{"compound": "Ba4Mg3Cd", "space_group": "P4/mmm, No. 123", "method": "rMS-RPBEl", "ΔHf [eV/atom]": -0.1}